Simulation summary

Q: What does HSE06+D3(BJ)//r2SCAN+rVV10 give for a cluster of 4 In atoms on a MoSe2 monolayer (lowest-energy geometry found, no chemical reaction with the support) (remark: the same calculation in r2SCAN+rVV10 missed its lab check)?
A: The binding energy per atom against isolated adatoms (positive if bound) is 0.34 eV, the binding energy per atom against free atoms (positive if bound) is 1.86 eV and the energy to split into adsorbed clusters of 2 and 2 atoms is 1.24 eV.

Q: What does RPBE give for Nb6/Ta(110) (lowest-energy geometry found, no chemical reaction with the support) (remark: the same calculation in r2SCAN+rVV10 missed its lab check)?
A: The binding energy per atom against isolated adatoms (positive if bound) is 0.63 eV, the energy to detach one atom as an isolated adatom is 0.80 eV, the energy per atom relative to the bulk metal is 0.31 eV, the binding energy per atom against free atoms (positive if bound) is 6.08 eV, the energy to split into adsorbed clusters of 4 and 2 atoms is 0.82 eV and the energy to split into adsorbed clusters of 3 and 3 atoms is 0.94 eV.

Task: estimate the RPBE result for Zn3/Co(0001) (lowest-energy geometry found, no chemical reaction with the support) (remark: the same calculation in r2SCAN+rVV10 missed its lab check; a much lower form may have been missed).
Answer: binding energy per atom against isolated adatoms (positive if bound) 0.05 eV, energy to detach one atom as an isolated adatom 0.12 eV, energy per atom relative to the bulk metal -0.23 eV and binding energy per atom against free atoms (positive if bound) 0.97 eV

Task: estimate the DFT-PBEsol result for Ti_3/NH-TiN(111) (full NH layer on the next N sites) (best structure found, including reacted configurations) (remark: the same calculation in r2SCAN+rVV10 missed its lab check; it reacts with the surface, and a lower structure may well be missing; an idealized termination).
Answer: binding energy per atom against isolated adatoms (positive if bound) 0.48 eV

Task: estimate the RPBE result for Ag_2 on bare CoSi2(111) terminated by a Si-Co-Si trilayer (lowest-energy geometry found, no chemical reaction with the support) (remark: the same calculation in r2SCAN+rVV10 missed its lab check).
Answer: binding energy per atom against isolated adatoms (positive if bound) -0.25 eV, energy to detach one atom as an isolated adatom -0.50 eV, energy per atom relative to the bulk metal -0.11 eV and binding energy per atom against free atoms (positive if bound) 2.13 eV

Task: estimate the HSE06+D3(BJ)//r2SCAN+rVV10 result for Rh_2/H:Ge(100)-(2×1), each dimer atom singly H-capped (best structure found, including reacted configurations) (remark: the same calculation in r2SCAN+rVV10 missed its lab check; an atom lies within the surface; the lowest form lies wholly beneath the top layer; it reacts with the surface, and a lower structure may well be missing).
Answer: binding energy per atom against isolated adatoms (positive if bound) 0.76 eV

Q: What does DFT-PBEsol give for a supported In_6 cluster on bare TiC(100) (lowest-energy geometry found, no chemical reaction with the support) (remark: the same calculation in r2SCAN+rVV10 missed its lab check; a larger cell may hold a lower, longer shape)?
A: The binding energy per atom against isolated adatoms (positive if bound) is 0.46 eV, the energy to detach one atom as an isolated adatom is 0.48 eV, the binding energy per atom against free atoms (positive if bound) is 2.74 eV, the energy to split into adsorbed clusters of 4 and 2 atoms is 0.94 eV and the energy to split into adsorbed clusters of 3 and 3 atoms is 1.23 eV.

Task: estimate the RPBE result for an adsorbed Ir 3-mer on O-modified W(110) (2×1 adlayer, θ = 1/2, threefold-coordinated sites) (best structure found, including reacted configurations) (remark: the same calculation in r2SCAN+rVV10 missed its lab check; may include a change of the surface itself; it reacts with the surface, and a lower structure may well be missing).
Answer: binding energy per atom against isolated adatoms (positive if bound) -0.05 eV

Q: What does DFT-PBEsol give for a 3-atom Mn nanocluster on β-Si3N4(10-10) whose surface holds 4.5 NH2 and 4.5 NH per nm² (lowest-energy geometry found, no chemical reaction with the support) (remark: the same calculation in r2SCAN+rVV10 missed its lab check; may include a change of the surface itself)?
A: The binding energy per atom against isolated adatoms (positive if bound) is 1.00 eV, the energy to detach one atom as an isolated adatom is 1.98 eV and the binding energy per atom against free atoms (positive if bound) is 1.68 eV.

Q: What does RPBE give for Re2/Ir(111) (lowest-energy geometry found, no chemical reaction with the support) (remark: the same calculation in r2SCAN+rVV10 missed its lab check)?
A: The binding energy per atom against isolated adatoms (positive if bound) is 0.29 eV, the energy to detach one atom as an isolated adatom is 0.59 eV, the energy per atom relative to the bulk metal is 1.87 eV and the binding energy per atom against free atoms (positive if bound) is 5.18 eV.

Q: What does r2SCAN+rVV10 give for a supported Ta_6 cluster on bare GaN(10-10) (lowest-energy geometry found, no chemical reaction with the support) (remark: this method missed its lab check; the intact adatom is only metastable; a larger cell may hold a lower, longer shape; rests on an intact structure that is metastable against reacting with the surface; the flat form isn't level)?
A: The binding energy per atom against isolated adatoms (positive if bound) is 0.41 eV and the energy to detach one atom as an isolated adatom is 0.53 eV.

Task: estimate the DFT-PBEsol result for Sb5/Ag(111) (lowest-energy geometry found, no chemical reaction with the support) (remark: the same calculation in r2SCAN+rVV10 missed its lab check).
Answer: binding energy per atom against isolated adatoms (positive if bound) 0.44 eV, energy to detach one atom as an isolated adatom 0.39 eV, binding energy per atom against free atoms (positive if bound) 3.43 eV and energy to split into adsorbed clusters of 3 and 2 atoms 0.38 eV